{"formula": "α-gallium nitride", "case": "(Be_Ga–Be_i) defect complex, charge +1, Cs symmetry, local vibrational mode: the highest of 10, shared by the defect's Be and Be", "xc": "RPBE at r2SCAN's lattice", "harmonic wavenumber [cm-1]": 1081}
{"formula": "(101)-oriented alpha-cristobalite SiO2 with 4.9 Q3 Si-OH surface sites per nm²", "case": "band of the Si-O stretch of OH bonded to Si (one mode per cell) at the reacting site after the step O-HfCl3* + H2S → O-HfCl2(SH)* + HCl (earlier: HfCl4 binds at O-H and loses Cl as HCl), cell covering 1.6 square nanometres", "xc": "r2SCAN+rVV10", "remark": "such values missed their lab check in r2SCAN+rVV10; the product may have lower forms", "harmonic wavenumber [cm-1]": 950, "harmonic wavenumber with D in place of H [cm-1]": 956}
{"formula": "β-Si3N4(0001) with NH2 and NH coverages of 6.0 and 6.0 nm⁻²", "case": "loss peak (mostly the antisymmetric N-H stretch of weakly hydrogen-bonded NH2 bonded to Si) in the infrared difference spectrum (after less before, reacting groups only, field normal to the surface, 20 cm-1 line width) of the step N-H* + HfBr4 → N-HfBr3* + HBr, cell covering 1.5 square nanometres", "xc": "r2SCAN+rVV10", "remark": "such values missed their lab check in r2SCAN+rVV10; the product may have lower forms", "harmonic wavenumber [cm-1]": 3601}
{"formula": "(-111) facet of monoclinic HfO2 hydroxylated to 2.3 terminal and 2.3 bridging OH sites per nm²", "case": "band of the symmetric Hf-O stretch of OH bonded to two Hf (mixed with the symmetric Hf-O stretch of O bonded to two Hf; 3 modes per cell) at the reacting site before the step (O)2HfCl2* + H2O → (O)2HfCl(OH)* + HCl (earlier: HfCl4 binds at O-H and loses Cl as HCl, then the grafted group loses Cl as HCl to another O-H), cell covering 1.3 square nanometres", "xc": "r2SCAN+rVV10", "remark": "such values missed their lab check in r2SCAN+rVV10; less sure, as it couples to atoms that were held", "harmonic wavenumber (intensity-weighted mean) [cm-1]": 477, "harmonic wavenumber with D in place of H [cm-1]": 473}
{"formula": "hydroxylated α-Al2O3(0001) surface with 15.3 bridging OH groups per nm²", "case": "gain peak (mostly the O-H stretch of hydrogen-bonded OH bonded to two Al; the lower in wavenumber of 2 such) in the infrared difference spectrum (after less before, reacting groups only, field normal to the surface, 20 cm-1 line width) of the step O-H* + SiCl4 → O-SiCl3* + HCl, cell covering 1.4 square nanometres", "xc": "r2SCAN+rVV10", "remark": "such values missed their lab check in r2SCAN+rVV10; the product may have lower forms", "harmonic wavenumber [cm-1]": 3771}
{"formula": "amorphous InGaZnO4 surface model (OH coverage = 6.9 nm⁻²)", "case": "band of the bend of OH bonded to Al and In (one mode per cell) at the reacting site before the step O-H* + O-AlMe2* → (O)2AlMe* + CH4 (earlier: AlMe3 monomer binds at O-H and loses Me as CH4), cell covering 1.2 square nanometres", "xc": "rev-vdW-DF2", "remark": "such values missed their lab check in r2SCAN+rVV10; one small patch, and a learned potential made the glass", "harmonic wavenumber [cm-1]": 788}
{"formula": "Ru(0001), with a quarter layer of O in hcp hollows (2×2)", "case": "band of the C-C stretch of CH3 bonded to C (2 modes per cell) at the reacting site after the step ZnEt2 → ZnEt* + Et*, 1.0 nm² cell", "xc": "PBEsol", "remark": "such values missed their lab check in r2SCAN+rVV10; the product may have lower forms", "harmonic wavenumber (intensity-weighted mean) [cm-1]": 1014}
{"formula": "Si(100)-(2×1), with one H on each dimer atom", "case": "band of the Si-H stretch of SiH bonded to three Si (one mode per cell) at the reacting site before the step Si-H* + B2H6 → Si-B2H5* + H2, 1.2 nm² cell", "xc": "rev-vdW-DF2", "harmonic wavenumber [cm-1]": 2081}
{"formula": "2H-tungsten diselenide", "case": "(Mo_W–H_i) defect complex, 2H polytype, at the measured lattice, charge 0, C2v symmetry, local vibrational mode: the 2nd highest of 3", "xc": "HSE06", "harmonic wavenumber (72-site cell, one k-point) [cm-1]": 1192}
{"formula": "Cu(111) with no preadsorbed species", "case": "band of the C-H stretch of CH bonded to two C and Cu (4 modes per cell) at the reacting site after the step RuCp2 → Ru(C5H5)* + C5H5*, cell covering 0.9 square nanometres", "xc": "rev-vdW-DF2", "remark": "such values missed their lab check in r2SCAN+rVV10; the product may have lower forms", "harmonic wavenumber (intensity-weighted mean) [cm-1]": 3106}
{"formula": "ordered Hf0.5Zr0.5O2", "sg": "Pc, No. 7", "case": "(La_Zr–H_i) defect complex, polar orthorhombic phase, Hf and Zr in alternate (001) planes, charge -2, C1 symmetry, local vibrational mode: the highest of 3", "xc": "r²SCAN", "harmonic wavenumber [cm-1]": 1428, "harmonic wavenumber (96-site cell, one k-point) [cm-1]": 1412, "harmonic wavenumber (D in place of the defect's H) [cm-1]": 1023}
{"formula": "bare buckled-dimer Ge(100)-p(2×2) surface", "case": "band of the C-H stretch of CH2 bonded to C and N (the higher in wavenumber of 2 such; one mode per cell) at the reacting site after the step Hf(NEtMe)4 → Hf(NEtMe)3* + NEtMe*, cell covering 1.3 square nanometres", "xc": "PBEsol", "remark": "another conformer than in r2SCAN+rVV10; the product may have lower forms", "harmonic wavenumber [cm-1]": 2931}
{"formula": "sphalerite zinc telluride", "case": "(Cl_Te–P_Te) defect complex, charge 0, Cs symmetry, local vibrational mode: the 3rd highest of 9, mainly a stretch of Zn-P", "xc": "PBEsol at r2SCAN's lattice", "harmonic wavenumber (64-site cell, one k-point) [cm-1]": 313}
{"formula": "4H-silicon carbide", "sg": "P63mc, No. 186", "case": "(As_Si–N_i) defect complex, 4H polytype, charge +1, C1 symmetry, local vibrational mode: the 2nd highest of 4", "xc": "r²SCAN", "harmonic wavenumber [cm-1]": 1017, "harmonic wavenumber (¹⁵N in place of ¹⁴N at the defect's N) [cm-1]": 991}
{"formula": "Mo(110) with no preadsorbed species", "case": "band of the symmetric Mo-F stretch of F bonded to three Mo (2 modes per cell) at the reacting site before the step WF4* → WF3* + F* (earlier: WF6 dissociates at its bond to F, then the fragment gives F to the face), cell covering 1.1 square nanometres", "xc": "r2SCAN+rVV10", "remark": "such values missed their lab check in r2SCAN+rVV10", "harmonic wavenumber (intensity-weighted mean) [cm-1]": 419}
{"formula": "B4 zinc oxide", "case": "(Na_Zn–Si_Zn) defect complex, charge +1, C1 symmetry, local vibrational mode: the highest of 4, mainly a stretch of O-Si", "xc": "HSE06 at r2SCAN's lattice", "remark": "its lab check passed, but had no case like this", "harmonic wavenumber [cm-1]": 914}